PBEsol run on trigonal Pb2Cd3SnSe6 [P3m1] finished: C44 = 36.27 GPa, Hill-averaged Poisson ratio = 0.304, polycrystalline longitudinal elastic wave velocity vl = 3.660 km s⁻¹, transverse elastic wave velocity in the polycrystal = 1.943 km s⁻¹, Debye temperature derived from elastic moduli = 221.3 K
vdW-DF run on TaPt6Sn [P4/mmm] finished: average DOS within approximately ±0.2 eV of the Fermi level = 0.552 states/eV per atom
PBEsol run on tetragonal NpRh2Ge2 [I4/mmm], +4.5% uniaxial strain along [001], other dimensions held finished: magnetic moment = 0.8 Bohr magnetons per atom
r2SCAN+rVV10 run on C20H14MnO10 [P-1] (remark: doubtful) finished: conduction-band effective mass = 2.78 m_e